## alpha-Al2O3 (R-3c, rhombohedral), Ca–Si defect pair (Ca_Al–Si_Al), charge -1, spin 1/2, about C1 symmetry, nucleus: O with 3 Al at 1.80 to 1.94 Å, 2.36 Å from the atom with the most spin
HSE06 hybrid DFT results
remark: this charge is never the stable one
principal component of A(¹⁷O) with the smallest absolute value: -93.2 MHz
¹⁷O HFC principal value A_ii (second largest in magnitude): -93.3 MHz
¹⁷O A-tensor eigenvalue of largest magnitude: -129 MHz
core spin-polarisation contribution to A_iso(¹⁷O): 7.93 MHz

## MgO, B–B defect pair (B_Mg–B_Mg), charge -1, spin 1/2, about C2v symmetry, nucleus: O with 1 B at 1.50 Å and 5 Mg at 2.10 to 2.24 Å, 1.5 Å from the atom with the most spin, mean of 2 alike
HSE06 hybrid DFT results
principal component of A(¹⁷O) with the smallest absolute value: 2.99 MHz
¹⁷O HFC principal value A_ii (second largest in magnitude): 4.01 MHz
¹⁷O A-tensor eigenvalue of largest magnitude: -15.0 MHz
core spin-polarisation contribution to A_iso(¹⁷O): 3.88 MHz

## α-quartz SiO2 (P3221), Hf on Si's site next to Zr on Si's site, charge -1, spin 1/2, about C1 symmetry, nucleus: O with 1 Si at 1.59 Å and 1 Zr at 1.97 Å, 1.97 Å from the atom with the most spin
HSE06 hybrid DFT results
remark: a lower, rearranged state exists
principal component of A(¹⁷O) with the smallest absolute value: -7.30 MHz
¹⁷O HFC principal value A_ii (second largest in magnitude): -7.75 MHz
¹⁷O A-tensor eigenvalue of largest magnitude: -13.6 MHz
core spin-polarisation contribution to A_iso(¹⁷O): 0.95 MHz

## monoclinic HfO2 (P2_1/c, monoclinic), Mg–Ta defect pair (Mg_Hf–Ta_Hf), charge 0, spin 1/2, about C1 symmetry, nucleus: O with 2 Hf at 1.99 to 2.06 Å and 1 Mg at 2.01 Å, 2.77 Å from the atom with the most spin
HSE06 hybrid DFT results
remark: this charge is never the stable one
principal component of A(¹⁷O) with the smallest absolute value: -1.02 MHz
¹⁷O HFC principal value A_ii (second largest in magnitude): -1.08 MHz
¹⁷O A-tensor eigenvalue of largest magnitude: -13.6 MHz
core spin-polarisation contribution to A_iso(¹⁷O): 3.26 MHz

## tetragonal SrTiO3 (I4/mcm), Ni on Ti's site, charge -1, spin 1/2, about C1 symmetry, nucleus: O with 1 Ti at 1.91 Å, 1 Ni at 1.94 Å and 4 Sr at 2.66 to 2.79 Å, 1.94 Å from the atom with the most spin
HSE06 hybrid DFT results
remark: some of the distortion may be the host's own
principal component of A(¹⁷O) with the smallest absolute value: -10.1 MHz
¹⁷O HFC principal value A_ii (second largest in magnitude): -13.6 MHz
¹⁷O A-tensor eigenvalue of largest magnitude: -13.7 MHz
core spin-polarisation contribution to A_iso(¹⁷O): -2.24 MHz

## C-type Y2O3, H–H defect pair (H_i–H_i), charge +1, spin 1/2, about C1 symmetry, nucleus: O with 4 Y at 2.24 to 2.32 Å and 1 H at 2.54 Å, 2.54 Å from the atom with the most spin
HSE06 hybrid DFT results
remark: this charge is never the stable one
principal component of A(¹⁷O) with the smallest absolute value: -3.71 MHz
¹⁷O HFC principal value A_ii (second largest in magnitude): -3.80 MHz
¹⁷O A-tensor eigenvalue of largest magnitude: -31.0 MHz
core spin-polarisation contribution to A_iso(¹⁷O): 7.57 MHz

## monoclinic ZrO2 (P21/c), Sc on Zr's site next to interstitial H, charge -1, spin 1/2, about C1 symmetry, nucleus: O with 1 H at 0.98 Å, 1 Sc at 2.14 Å and 2 Zr at 2.22 to 2.24 Å, 2.22 Å from the atom with the most spin
HSE06 hybrid DFT results
remark: this charge is never the stable one
principal component of A(¹⁷O) with the smallest absolute value: 1.08 MHz
¹⁷O HFC principal value A_ii (second largest in magnitude): 1.74 MHz
¹⁷O A-tensor eigenvalue of largest magnitude: -9.74 MHz
core spin-polarisation contribution to A_iso(¹⁷O): 2.14 MHz

## HfZrO4 (Pc), N on O's site next to Ti on Hf's site, polar orthorhombic phase, Hf and Zr in alternate (001) planes, charge 0, spin 1/2, on the O site with 2 Hf and 1 Zr at a mean 2.11 Å, about C1 symmetry, nucleus: O with 1 Hf at 2.05 Å, 1 Ti at 2.07 Å and 1 Zr at 2.16 Å, 2.62 Å from the atom with the most spin
HSE06 hybrid DFT results
remark: this charge is never the stable one
principal component of A(¹⁷O) with the smallest absolute value: -2.72 MHz
¹⁷O HFC principal value A_ii (second largest in magnitude): -3.05 MHz
¹⁷O A-tensor eigenvalue of largest magnitude: -22.2 MHz
core spin-polarisation contribution to A_iso(¹⁷O): 5.23 MHz

## ZnO, Li–S defect pair (Li_Zn–S_O), charge 0, spin 1/2, about Cs symmetry, nucleus: O with 1 Li at 1.87 Å and 3 Zn at 1.94 to 1.95 Å, 3.19 Å from the atom with the most spin, mean of 2 alike
HSE06 hybrid DFT results
remark: this charge is never the stable one
principal component of A(¹⁷O) with the smallest absolute value: -1.21 MHz
¹⁷O HFC principal value A_ii (second largest in magnitude): -1.28 MHz
¹⁷O A-tensor eigenvalue of largest magnitude: -26.6 MHz
core spin-polarisation contribution to A_iso(¹⁷O): 7.20 MHz

## hexagonal La2O3 (P-3m1), Al on La's site next to Al on La's site, charge +1, spin 1/2, about C1 symmetry, nucleus: O with 1 Al at 1.77 Å and 3 La at 2.53 to 2.66 Å, 3.04 Å from the atom with the most spin, mean of 2 alike
HSE06 hybrid DFT results
principal component of A(¹⁷O) with the smallest absolute value: 1.47 MHz
¹⁷O HFC principal value A_ii (second largest in magnitude): 1.68 MHz
¹⁷O A-tensor eigenvalue of largest magnitude: -13.5 MHz
core spin-polarisation contribution to A_iso(¹⁷O): 4.09 MHz